Calculated properties

Sr₃AsSb [Pmmn] was studied in PET-MAD-S 1.6+D3(BJ) (machine-learned potential), where its ΔH_f equals -1.3 eV/atom.
Cu₂CdMgO₄ [Cmmm] was studied in HSE06 (remark: doubtful: it includes the strain energy of another functional's geometry), where its ΔH_f equals -1.0 eV/atom.
VMoW₂O₈ [Cmm2] was studied in r2SCAN, where its ΔH_f equals -2.2 eV/atom.
Hf5ZrV2N8 [P4mm] was studied in PET-OMat-S (machine-learned potential), where its ΔH_f equals -1.6 eV/atom.
Within OFR2, ordered Sn₀.₅Si₀.₃₇₅Ge₀.₁₂₅ [P3m1] (remark: doubtful: it includes the strain energy of another functional's geometry) is found to have a ΔH_f of 0.1 eV/atom.
Nb4CoAg2 [Cmmm] was studied in HSE06, where its ΔH_f equals 0.4 eV/atom.
Li₈TeSe₃O₁₆ [P2] was studied in SOGGA (remark: doubtful: it includes the strain energy of another functional's geometry), where its ΔH_f equals -1.4 eV/atom.
Within HSE06, bixbyite In₂O₃ (remark: doubtful: it includes the strain energy of another functional's geometry) is found to have a ΔH_f of -1.6 eV/atom. In the lab, In2O3 (Ia-3) shows a formation enthalpy of -925.79 kJ/mol (cubic, 298.15 K).
Within HSE06+D3(BJ), PdF₄ [Cmce] (remark: doubtful: it includes the strain energy of another functional's geometry) is found to have a ΔH_f of -1.0 eV/atom.
Au₈Rh [I4/mmm] was studied in r2SCAN, where its ΔH_f equals 0.1 eV/atom.
Within PBEsol, Ba6IrO2 [C2/m] is found to have a ΔH_f of -1.2 eV/atom.
Ir₂Mg [P6₃/mmc] was studied in optPBE-vdW (remark: doubtful: it includes the strain energy of another functional's geometry), where its ΔH_f equals -0.3 eV/atom.
Within rVV10, an atomically thin sheet of Mn₂TaS₆ [C2/m] (1-layer) is found to have a ΔH_f of -0.8 eV/atom.
In₂SrO₄ [Fd3̄m] was studied in r2SCAN, where its ΔH_f equals -2.2 eV/atom.
Within LDA, GaAlZr₆Se₂ [Amm2] (remark: doubtful: it includes the strain energy of another functional's geometry) is found to have a ΔH_f of -0.7 eV/atom.
GaMn₂Mo [P4/mmm] was studied in SevenNet-0 (machine-learned potential), where its ΔH_f equals -0.1 eV/atom.
Ni5SiSe2 [I4/mmm] was studied in LDA (remark: doubtful: it includes the strain energy of another functional's geometry), where its ΔH_f equals -0.5 eV/atom.
Ti₃Ca₂BaF₁₈ [Immm] was studied in vdW-DF-cx (remark: doubtful: it includes the strain energy of another functional's geometry), where its ΔH_f equals -3.8 eV/atom.
Within r2SCAN, CaRbCl₃ [P4/mbm] is found to have a ΔH_f of -2.6 eV/atom.
Ti₃Cu₈ [C2/m] was studied in PBEsol, where its ΔH_f equals -0.1 eV/atom.
PbKP [P6₃mc] was studied in SevenNet-l3i5 (machine-learned potential), where its ΔH_f equals -0.3 eV/atom.
Within MACE-MPA-0 (machine-learned potential), Sn₂Be₂PAs₃ [C2] is found to have a ΔH_f of -0.2 eV/atom.
Pt₂SnSTe₃Se₂ [Cm] was studied in optB88-vdW (remark: doubtful: it includes the strain energy of another functional's geometry), where its ΔH_f equals -0.2 eV/atom.
Y₂Ba₂O₅ [C2/m] was studied in r2SCAN, where its ΔH_f equals -3.4 eV/atom.
An atomically thin sheet of NiPd₃Se₈ [C2/m] (1-layer) was studied in LDA (remark: doubtful: it includes the strain energy of another functional's geometry), where its ΔH_f equals -0.2 eV/atom.
rock-salt GaTe was studied in HSE06 (remark: doubtful: it includes the strain energy of another functional's geometry), where its ΔH_f equals -0.2 eV/atom. Experiment gives GaTe (C2/m) a formation enthalpy of -78.8 kJ/mol, or -0.40835 eV/atom (298 K, calorimetry).
HP3-SiS₂ was studied in r2SCAN, where its ΔH_f equals -0.8 eV/atom. As measured, SiS2 (Ibam) has a formation enthalpy of -250.6 kJ/mol, or -0.8658 eV/atom (298 K).
Sb₆SeTe₈ [C2/m] was studied in r2SCAN+rVV10 (remark: doubtful: it includes the strain energy of another functional's geometry), where its ΔH_f equals -0.1 eV/atom.
Within MACE-MPA-0 (machine-learned potential), La2Y2Ge2O [I4/mmm] is found to have a ΔH_f of -1.5 eV/atom.
Within SOGGA, CsYCdBr6 [P312] (remark: doubtful: it includes the strain energy of another functional's geometry) is found to have a ΔH_f of -1.7 eV/atom.
Ba2TaAs3 [Cmcm] was studied in PBEsol, where its ΔH_f equals -0.9 eV/atom.
FeZr₂Sc [Pnma] was studied in HSE06, where its ΔH_f equals 0.3 eV/atom.